DFT results

Task: estimate the PBE result for Sc₂Ta₂AlGa₃Si₄ in C2.
Answer: density 6.660 g cm⁻³, average distance from each atom to its closest neighbor 2.687 angstrom, cell length a 9.105 angstrom, b 8.635 angstrom, c 5.077 angstrom and lattice parameter β (conventional cell) 91.32 °

Task: estimate the r²SCAN result for Ti₂TaVGe₄Si₄ in C222.
Answer: density 6.917 g cm⁻³, average distance from each atom to its closest neighbor 2.549 angstrom, cell length a 8.403 angstrom, b 8.607 angstrom, c 4.850 angstrom and Ta–neighbour distance averaged over the 10 closest atoms 2.744 angstrom

Task: estimate the PBE+D3(BJ) result for Bi₃SbO₄Br₄ in I4mm.
Answer: density 7.582 g cm⁻³, average distance from each atom to its closest neighbor 2.558 angstrom, cell length a 5.518 angstrom, c 16.29 angstrom, Bi–neighbour distance averaged over the 4 closest atoms 2.358 angstrom and Sb–neighbour distance averaged over the 4 closest atoms 2.212 angstrom

Q: What does PBE give for CsCl-type CuPd?
A: The density is 10.30 g cm⁻³, the average distance from each atom to its closest neighbor is 2.611 angstrom, the Pd–neighbour distance averaged over the 12 closest atoms is 2.746 angstrom and the Cu–neighbour distance averaged over the 12 closest atoms is 2.746 angstrom.

Task: estimate the PBE result for Ga₄Sb₃As in P4̄3m.
Answer: density 5.256 g cm⁻³, average distance from each atom to its closest neighbor 2.597 angstrom, cell length a 6.102 angstrom, Sb–neighbour distance averaged over the 4 closest atoms 2.674 angstrom and As–neighbour distance averaged over the 4 closest atoms 2.550 angstrom

Task: estimate the r²SCAN result for Zr₂Ti₃Nb in P6̄m2.
Answer: density 6.063 g cm⁻³, average distance from each atom to its closest neighbor 2.806 angstrom, cell length a 4.781 angstrom, c 5.796 angstrom, Ti–neighbour distance averaged over the 11 closest atoms 3.015 angstrom and Nb–neighbour distance averaged over the 11 closest atoms 3.070 angstrom

Q: What does r²SCAN give for Zr₄Se₅S₃ in P1?
A: The density is 5.266 g cm⁻³, the average distance from each atom to its closest neighbor is 2.633 angstrom, the cell length a is 6.325 angstrom, the b is 6.533 angstrom, the c is 6.614 angstrom and the S–neighbour distance averaged over the 3 closest atoms is 2.670 angstrom.

Q: What does PBEsol give for La₄SeSO₁₂ in C2?
A: The density is 5.735 g cm⁻³, the average distance from each atom to its closest neighbor is 1.926 angstrom, the cell length a is 14.40 angstrom, the b is 4.305 angstrom, the c is 8.391 angstrom and the lattice parameter β (conventional cell) is 107.0 °.